Simulation summary

With DFT-PBEsol, we obtain for tetragonal Nb3Ge2 (space group P4/mbm) a ρ(300 K) of 56.4 μΩ·cm.

With full matrix elements in PBEsol, on HSE06's bands, we obtain for tetragonal BaO2 (space group I4/mmm) (carriers: holes) a hole mobility μ_h (full matrix elements) of 2 cm²/(V s).

Calculations on Na2Zn11Mo12O48 (space group P1) with HSE06, with r2SCAN's spin-orbit correction yield a calculated band gap energy E_g of the photodiode material of 5.11 eV.

Calculations on orthorhombic BeGeN2 (space group Pna21) with r2SCAN+U yield a cell volume per atom of 9.2 Å³/atom.

With DFT-r2SCAN, we obtain for tetragonal Au3Ge (space group I4/mmm) a cell volume per atom of 17.7 Å³/atom.

With r2SCAN+U, we obtain for the (110) surface plane of tetragonal CrGaNiO4 (space group P4122) (remark: may be polar) a surface energy γ of 2.01 J/m^2.

With DFT-r2SCAN, we obtain for Ca2ZnGa3 (space group Cm) an intermediate-to-maximum principal plasma frequency ratio of 0.88, a fraction of incident solar radiation absorbed by a flat surface of 45 %, a luminous transmittance in daylight (200 nm film) of 0.00 %, a plasmonic FOM (−Re ε/Im ε) at 555 nm of 0.00, a power reflection coefficient at 555 nm of 57 % and a polarised reflectance contrast ΔR at 555 nm of 4 points.

With DFT-r2SCAN, we obtain for Lu4HfN4 (space group I4/m) a net spin moment of 0.00 Bohr magnetons per atom.

With phonons alone in r2SCAN, at 300 K, we obtain for monoclinic RuNi6Ca3B2 (space group Cm) (spin-orbit: if heavy) a phonon contribution to the electrical resistivity at room temperature at the r2SCAN level, with any spin-orbit coupling (SOC) correction included of 58.99 μΩ·cm and an electron MFP at room temperature (r²SCAN, incl. SOC correction if any) of 3.3 nm.

With DFT-r2SCAN, we obtain for MgGaF5 (space group C2221) an enthalpy of formation of -3.29 eV atom⁻¹.

Calculations on SrMg5In2 (space group Immm) with DFT-r2SCAN yield a width of the hyperbolic energy window of 0.00 eV, a C* value in CIELAB colour space of 2, a L* of 86, a CIE a* of 0.00, a CIE b* of -2 and a lowest of the three principal plasma energies of 4.33 eV.

Calculations on Na2HgGeTe4 (space group I-42m) with Boltzmann equation in the hybrid HSE06 yield an average frequency-normalised phonon broadening at room temperature at the HSE06 level of 36.1 %.

With DFT-r2SCAN, we obtain for BaGdZn2Ge2 (space group P63/mmc) an enthalpy of formation of -0.66 eV atom⁻¹.

Calculations on tetragonal ZnCuAgGeTe4 (space group I-4) with DFT-HSE06 yield a calculated lowest direct bandgap of 0.42 eV, a volumetric mass density of 5.84 g/cm3 and a formation energy with respect to competing phases of 20 meV/atom.

Calculations on Cu2GaAlSe4 (space group I-4) with DFT-r2SCAN yield a calculated Kane energy at the minimum direct band gap of 1.95 eV.

Calculations on Cd5OS4 (space group I-4) (temperature: 300) with derived from AMSET without the carriers' screening of phonons (r2SCAN's bands fitted to HSE06's, with spin-orbit coupling), and from the phonons' Boltzmann equation (r2SCAN+rVV10) yield an n-type zT_max at 600 K with κ_lat extrapolated from 300 K of 0.086.